Computed values

1. wurtzite GaN, nearest-neighbor $\mathrm{Ca_{Ga}}$–$\mathrm{Si_{Ga}}$ pair, most favourable atomic arrangement for each defect charge: DD-r2SCAN (remark: not checked against measurements) lowest eigenvalue of the elastic dipole tensor in charge state +1, with the Fermi level at the VBM (positive for lattice expansion) 2.4 eV, intermediate principal value of the elastic dipole tensor (positive = expansive) for charge state +1, Fermi level at the VBM 8.2 eV, P$_{1}$ in the +1 charge state for E$_{F}$ = E$_{v}$ (elastic dipole principal values ordered P$_{1}$ ≥ P$_{2}$ ≥ P$_{3}$, positive for dilatation of the crystal) 12.6 eV
2. monoclinic ZrO$_{2}$ in P2$_{1}$/c, $\mathrm{Co_{i}}$ defect, most stable configuration on the diffusion path: DFT (r2SCAN) (remark: a rival form or path lies close; the supercell may bias an open shell's anisotropy; not checked against measurements) lowest eigenvalue of the elastic dipole tensor in charge state +3, with the Fermi level at the VBM (positive for lattice expansion) 1.0 eV, intermediate principal value of the elastic dipole tensor (positive = expansive) for charge state +3, Fermi level at the VBM 9.3 eV, P$_{1}$ in the +3 charge state for E$_{F}$ = E$_{v}$ (elastic dipole principal values ordered P$_{1}$ ≥ P$_{2}$ ≥ P$_{3}$, positive for dilatation of the crystal) 14.6 eV
3. α-Al$_{2}$O$_{3}$, nearest-neighbor $\mathrm{La_{Al}}$–$\mathrm{O_{i}}$ pair, most favourable atomic arrangement for each defect charge: DFT (r2SCAN) (remark: not checked against measurements) P$_{min}$ (q = 0), lowest principal value of the elastic dipole tensor P$_{ij}$ (P > 0 for expansion) 28.5 eV, intermediate principal elastic dipole component, charge 0 (sign convention: positive = expansive) 46.1 eV, highest principal component of the elastic dipole tensor, P$_{max}$ (charge state 0, positive for expansion of the host) 56.0 eV
4. B1 TaC, $\mathrm{Ni_{Ta}}$ defect: DFT (r2SCAN) (remark: not checked against measurements) lowest eigenvalue of the elastic dipole tensor (positive for lattice expansion) -1.8 eV, intermediate eigenvalue of the elastic dipole tensor (positive for lattice expansion) -1.8 eV, largest eigenvalue of the defect force-dipole tensor (positive when the defect expands the lattice) 2.7 eV
5. baddeleyite-type HfO$_{2}$, nearest-neighbor $\mathrm{Mg_{Hf}}$–$\mathrm{Li_{i}}$ pair, most favourable atomic arrangement for each defect charge: DD-r2SCAN (remark: not checked against measurements) lowest eigenvalue of the elastic dipole tensor in charge state -1, with the Fermi level at the VBM (positive for lattice expansion) -3.7 eV, intermediate principal value of the elastic dipole tensor (positive = expansive) for charge state -1, Fermi level at the VBM 0.9 eV, P$_{1}$ in the -1 charge state for E$_{F}$ = E$_{v}$ (elastic dipole principal values ordered P$_{1}$ ≥ P$_{2}$ ≥ P$_{3}$, positive for dilatation of the crystal) 7.5 eV
6. monoclinic Ga$_{2}$O$_{3}$, nearest-neighbor $\mathrm{Li_{Ga}}$–$\mathrm{Ti_{Ga}}$ pair, most favourable atomic arrangement for each defect charge: DD-r2SCAN (remark: not checked against measurements) lowest eigenvalue of the elastic dipole tensor in charge state -1, with the Fermi level at the VBM (positive for lattice expansion) 4.1 eV, intermediate principal value of the elastic dipole tensor (positive = expansive) for charge state -1, Fermi level at the VBM 4.6 eV, P$_{1}$ in the -1 charge state for E$_{F}$ = E$_{v}$ (elastic dipole principal values ordered P$_{1}$ ≥ P$_{2}$ ≥ P$_{3}$, positive for dilatation of the crystal) 5.2 eV
7. wurtzite AlN in P6$_{3}$mc, nearest-neighbor $\mathrm{S_{N}}$–$\mathrm{Si_{Al}}$ pair, most favourable atomic arrangement for each defect charge: DFT (r2SCAN) (remark: not checked against measurements) lowest eigenvalue of the elastic dipole tensor in charge state +1, with the Fermi level at the VBM (positive for lattice expansion) 9.2 eV, intermediate principal value of the elastic dipole tensor (positive = expansive) for charge state +1, Fermi level at the VBM 11.2 eV, P$_{1}$ in the +1 charge state for E$_{F}$ = E$_{v}$ (elastic dipole principal values ordered P$_{1}$ ≥ P$_{2}$ ≥ P$_{3}$, positive for dilatation of the crystal) 22.2 eV
8. diamond cubic Si in Fd-3m, Al on Si's site next to a vacancy of Si, in its lowest form at each charge: hybrid DFT (HSE06) lowest eigenvalue of the elastic dipole tensor in charge state +1, with the Fermi level at the VBM (positive for lattice expansion) -8.2 eV, intermediate principal value of the elastic dipole tensor (positive = expansive) for charge state +1, Fermi level at the VBM -3.1 eV, P$_{1}$ in the +1 charge state for E$_{F}$ = E$_{v}$ (elastic dipole principal values ordered P$_{1}$ ≥ P$_{2}$ ≥ P$_{3}$, positive for dilatation of the crystal) -3.1 eV
9. zinc-blende GaSb in F-43m, nearest-neighbor $\mathrm{Ga_{Sb}}$–$\mathrm{H_{i}}$ pair, most favourable atomic arrangement for each defect charge: hybrid DFT (HSE06) (remark: not checked against measurements) lowest eigenvalue of the elastic dipole tensor in charge state -1, with the Fermi level at the VBM (positive for lattice expansion) 0.4 eV, intermediate principal value of the elastic dipole tensor (positive = expansive) for charge state -1, Fermi level at the VBM 0.4 eV, P$_{1}$ in the -1 charge state for E$_{F}$ = E$_{v}$ (elastic dipole principal values ordered P$_{1}$ ≥ P$_{2}$ ≥ P$_{3}$, positive for dilatation of the crystal) 2.2 eV
10. 3C-SiC in F-43m, nearest-neighbor $\mathrm{C_{Si}}$–$\mathrm{C_{Si}}$ pair, most favourable atomic arrangement for each defect charge: DD-r2SCAN (remark: not checked against measurements) lowest eigenvalue of the elastic dipole tensor in charge state +1, with the Fermi level at the VBM (positive for lattice expansion) -29.3 eV, intermediate principal value of the elastic dipole tensor (positive = expansive) for charge state +1, Fermi level at the VBM -28.4 eV, P$_{1}$ in the +1 charge state for E$_{F}$ = E$_{v}$ (elastic dipole principal values ordered P$_{1}$ ≥ P$_{2}$ ≥ P$_{3}$, positive for dilatation of the crystal) -10.2 eV
11. cubic Y$_{2}$O$_{3}$, $\mathrm{Zn_{i}}$ defect, most stable configuration on the diffusion path: hybrid DFT (HSE06) (remark: not checked against measurements) lowest eigenvalue of the elastic dipole tensor in charge state +2, with the Fermi level at the VBM (positive for lattice expansion) 7.5 eV, intermediate principal value of the elastic dipole tensor (positive = expansive) for charge state +2, Fermi level at the VBM 9.8 eV, P$_{1}$ in the +2 charge state for E$_{F}$ = E$_{v}$ (elastic dipole principal values ordered P$_{1}$ ≥ P$_{2}$ ≥ P$_{3}$, positive for dilatation of the crystal) 13.0 eV
12. A-type La$_{2}$O$_{3}$, nearest-neighbor $\mathrm{Ge_{La}}$–$\mathrm{Y_{La}}$ pair, most favourable atomic arrangement for each defect charge: DD-r2SCAN (remark: not checked against measurements) lowest eigenvalue of the elastic dipole tensor in charge state +1, with the Fermi level at the VBM (positive for lattice expansion) -17.7 eV, intermediate principal value of the elastic dipole tensor (positive = expansive) for charge state +1, Fermi level at the VBM -15.2 eV, P$_{1}$ in the +1 charge state for E$_{F}$ = E$_{v}$ (elastic dipole principal values ordered P$_{1}$ ≥ P$_{2}$ ≥ P$_{3}$, positive for dilatation of the crystal) 2.3 eV
13. wurtzite ZnO in P6$_{3}$mc, nearest-neighbor $\mathrm{Na_{Zn}}$–$\mathrm{S_{O}}$ pair, most favourable atomic arrangement for each defect charge: DD-r2SCAN (remark: the pair may not be bound; not checked against measurements) lowest eigenvalue of the elastic dipole tensor in charge state -1, with the Fermi level at the VBM (positive for lattice expansion) 13.2 eV, intermediate principal value of the elastic dipole tensor (positive = expansive) for charge state -1, Fermi level at the VBM 15.5 eV, P$_{1}$ in the -1 charge state for E$_{F}$ = E$_{v}$ (elastic dipole principal values ordered P$_{1}$ ≥ P$_{2}$ ≥ P$_{3}$, positive for dilatation of the crystal) 15.5 eV